orthorhombic AlAsIn3P3 (space group Amm2, no. 38) by r²SCAN (remark: without LO-TO splitting) -> highest Γ-point phonon frequency 398 1/cm
Ta2Co (space group I4/mcm), -2% biaxial strain in the (001) plane by r²SCAN (remark: without LO-TO splitting) -> highest Γ-point phonon frequency 321 1/cm